Computed values

tetragonal AgGaSiSe4 (#82), vanadium substitutional on Ga, growth conditions giving the lowest defect formation energy; r²SCAN+rVV10 with HSE06 band edges; formation energy with Fermi level in mid gap 0.71 eV
rhombohedral ZnTiF6 (#148), H_i, growth conditions giving the lowest defect formation energy; r²SCAN with HSE06 band edges; formation energy with Fermi level in mid gap -0.23 eV
AgCu2AsS4 (I-42m), Si on As's site, in the growth that favours it most; r²SCAN with HSE06 band edges; formation energy with Fermi level in mid gap 0.09 eV
tetragonal Ag2MgSnSe4 (#82), V_Se, growth conditions giving the lowest defect formation energy; r²SCAN+rVV10 with HSE06 band edges (remark: further charges may be stable); formation energy with Fermi level in mid gap 1.87 eV
monoclinic Sc2GeTe4 (#12), V_Te, 4i site, fractional coordinates 0.12, 0, 0.46, growth regime where this defect forms most readily; r²SCAN+rVV10 with HSE06 band edges (remark: further charges may be stable); formation energy with Fermi level in mid gap 2.49 eV
marcasite-type RuP2 (#58), Ge_P, growth conditions giving the lowest defect formation energy; r²SCAN with HSE06 band edges; formation energy with Fermi level in mid gap 0.85 eV
Ba3SrZn2W2O12 (R3m), O vacancy, site 9b at 0.17 0.83 0.08, in the growth that favours it most; r²SCAN with HSE06 band edges (remark: further charges may be stable); formation energy with Fermi level in mid gap -0.38 eV
h-BN, V_N, growth conditions giving the lowest defect formation energy; r²SCAN+rVV10 with HSE06 band edges; formation energy with Fermi level in mid gap 4.82 eV
Li2CN2 (I4/mmm), Li vacancy, in the growth that favours it most; r²SCAN with HSE06 band edges (remark: further charges may be stable); formation energy with Fermi level in mid gap 1.57 eV
B2CS (I-42d), P on C's site, in the growth that favours it most; r²SCAN with HSE06 band edges; formation energy with Fermi level in mid gap 1.63 eV
rock salt PbTe, V_Pb, growth conditions giving the lowest defect formation energy; r²SCAN+rVV10 with HSE06 band edges (remark: further charges may be stable); formation energy with Fermi level in mid gap 0.08 eV
pyrite-type RuTe2, As_Te, growth conditions giving the lowest defect formation energy; r²SCAN with HSE06 band edges; formation energy with Fermi level in mid gap 1.17 eV
rhombohedral Sr2CuO2Br (#166), F_O, growth conditions giving the lowest defect formation energy; r²SCAN with HSE06 band edges; formation energy with Fermi level in mid gap 1.97 eV
rhombohedral Ca2Hf7O16 (#148), Sm_Ca, growth conditions giving the lowest defect formation energy; r²SCAN with HSE06 band edges; formation energy with Fermi level in mid gap -1.46 eV
monoclinic Na2Ga2GeO6 (#12), Ge_Ga, growth conditions giving the lowest defect formation energy; r²SCAN with HSE06 band edges (remark: further charges may be stable); formation energy with Fermi level in mid gap -0.45 eV
orthorhombic Sr2Al6O11 (#58), Er_Sr, at (0.04, 0.15, 0), Wyckoff 4g, synthesis conditions most conducive to this defect; r²SCAN with HSE06 band edges (remark: further charges may be stable); formation energy with Fermi level in mid gap 0.34 eV